| crystal | space group | functional | main component Vzz of the EFG tensor at Au [×10²¹ V/m²] | EFG asymmetry parameter η at the Au site | Au NQCC (absolute value) [MHz] | highest NQR transition frequency for Au [MHz] |
|---|---|---|---|---|---|---|
| Hf2Pt3Au | P4mm | r2SCAN meta-GGA | -18.6 | 0.00 | 246 | 123 |